Calculated properties

[r2SCAN+rVV10 shifted to the HSE06 gap] C9H20LiN3O2S (P-1): n at 589 nm along the indicatrix axis 61° from the crystallographic c axis = 1.55, refractive index at 589 nm for light polarized at 22° to b = 1.57, n at 589 nm along the indicatrix axis 34° from the crystallographic c axis = 1.70
[r2SCAN+rVV10] Cl6Na3Pr (R3): Na–Cl nearest-neighbor distance = 2.73 angstrom, Pr–Cl nearest-neighbor distance = 2.75 angstrom
[DFT-r2SCAN] CuLa3Pt8 (R3m): λ_dip (reflectance) = 650 nm, reflectance at the dip = 51 %
[DFT-r2SCAN] Ga2La4Si5 (P2/m): elastic stiffness constant C44 = 61.3 GPa, elastic stiffness constant C55 = 51.7 GPa, elastic stiffness constant C66 = 65.4 GPa, elastic stiffness constant C15 = -1.0 GPa, elastic stiffness constant C25 = 6.6 GPa, elastic stiffness constant C35 = -5.6 GPa
[DFT-r2SCAN] FeMn2Pt8 (C2/m): calculated electronic band gap E_g with SOC included = 0.00 eV
[r2SCAN+U] FeLi6O4 (P4_2/nmc): average volume of lithium atoms by Bader partitioning = 2.9 Å^3, average volume of iron atoms by Bader partitioning = 12.5 Å^3, average volume of oxygen atoms by Bader partitioning = 17.3 Å^3
[r2SCAN shifted to the HSE06 gap] CaO6OsRa (P312): calculated absorption edge offset above E_g = 0.33 eV, lowest photon energy with direct absorption coefficient α_dir ≥ 10 μm⁻¹ = 2.99 eV, optical absorption coefficient for vertical transitions at a wavelength of 589 nm = 0.00 per μm, ideal solar cell efficiency for a 0.5 μm thick absorber with direct absorption only = 7.6 %
[r2SCAN+U+rVV10] Cl6MnSr (C2/c): 300 K effective density of valence-band states N_V = 3.2e+20 cm⁻³, E(VB) − E(VB−1) in the spin channel of the valence-band maximum = 0.00 eV, energy separation between the spin-up and spin-down valence-band maxima = 0.04 eV
[DFT-r2SCAN] IrLaP2Rh (P4/nmm): (ρλ)_max (worst transport axis) = 35.0 ×10⁻¹⁶ Ω m²
[r2SCAN+U] Fe3Mn2O24P6V (R3): modulus of rigidity = 57.2 GPa, modulus of elasticity in tension = 150 GPa, ν = 0.32, ρ = 3.38 g/cm3, bulk modulus −V(∂P/∂V) = 135 GPa, A^U = 0.13
[DFT-r2SCAN] Ir2Mg4Sr (P4_2/mnm), iridium-193 Mössbauer spectra: isomer shift at Ir nuclei with respect to a metallic Ir absorber = 1.30 mm/s
[r2SCAN+U] Bi7Fe3O21Ti3 (Cm): average volume of bismuth atoms by Bader partitioning = 18.9 Å^3, average volume of iron atoms by Bader partitioning = 7.4 Å^3, average volume of titanium atoms by Bader partitioning = 7.1 Å^3, average volume of oxygen atoms by Bader partitioning = 12.9 Å^3